First-principles data

solid Ca(C11H21N2)2 (C11H21N2 has SMILES CC(=CC(C)=NC(C)C)[N-]C(C)C), crystalline molecular solid, C2/c symmetry, primitive-cell Z = 6; rev-vdW-DF2; density 1.132 g/cm³; lattice constant along the unique axis 8.996 Å
(100)-oriented LiF surface, ligand transfer F* + CF3COOH → CF3COO* + HF, which hands CF3COO to a top Li atom (originally bonded to 5 F), 1.18 nm² slab cell; r2SCAN+rVV10 (remark: the ligand ends on another atom); zero-point correction to the reaction energy (from the separated reactants to the separated products) -0.08 eV
W substituting for Si near the interface between Si4O5N2 and Si(001), 1.4 Å deep in the a-Si4O5N2 layer measured from interface 2, bonded to 1 N and 3 O; HSE06 (remark: one site in one model; shallow levels aren't counted; includes a wider rearrangement of the stack; its rebonding leaves an atom further out short of a bond); stable charge with the Fermi level at the VBM of Si 1 e; stable charge with the Fermi level at the CBM of Si -1 e
tetragonal titanium nitride Ti2N (P42/mnm), zirconium diffusing by the vacancy mechanism, Ti-site substitutional–vacancy pair, vacancy also on the Ti site; PBEsol on r2SCAN geometries (remark: not checked against measurements); solute-vacancy binding energy (positive if they attract) 0.18 eV